rhombohedral In₂SbTe₄ (space group #166) by anisotropic Eliashberg theory in PBEsol -> superconducting temperature by anisotropic Eliashberg theory 0.5 K
LaPdSi3 (space group I4mm) by anisotropic Eliashberg theory in PBEsol -> superconducting temperature by anisotropic Eliashberg theory 0.4 K [lab value: superconducting temperature = 2.6 K (BaNiSn3 type)]
tetragonal YZr₂N₃ (space group #129) by anisotropic Eliashberg theory in PBEsol -> superconducting temperature by anisotropic Eliashberg theory 8.3 K
AlB2-type TaB₂ (space group #191) by anisotropic Eliashberg theory in PBEsol -> superconducting temperature by anisotropic Eliashberg theory 11.7 K
monoclinic Nb₅C₄N (space group #12) by anisotropic Eliashberg theory in PBEsol -> superconducting temperature by anisotropic Eliashberg theory 15.5 K
monoclinic CoNi₄Zn₂Si₈ (space group #12) by anisotropic Eliashberg theory in PBEsol -> superconducting temperature by anisotropic Eliashberg theory 0.5 K
hexagonal BaGe₃ (space group #194) by anisotropic Eliashberg theory in PBEsol -> superconducting temperature by anisotropic Eliashberg theory 5.0 K [lab value: superconducting temperature = 4 K (P63/mmc)]
orthorhombic Ti₈N₇ (space group #69) by anisotropic Eliashberg theory in PBEsol -> superconducting temperature by anisotropic Eliashberg theory 2.4 K
Ti3NbN4 (space group I4/mmm) by anisotropic Eliashberg theory in PBEsol -> superconducting temperature by anisotropic Eliashberg theory 18.1 K
rock-salt ScO by anisotropic Eliashberg theory in PBEsol -> superconducting temperature by anisotropic Eliashberg theory 18.3 K
trigonal MgAl₄Ti₅N₁₀ (space group #156) by anisotropic Eliashberg theory in PBEsol -> superconducting temperature by anisotropic Eliashberg theory 15.4 K
ZrMoGe (space group Cmce) by anisotropic Eliashberg theory in PBEsol -> superconducting temperature by anisotropic Eliashberg theory 3.2 K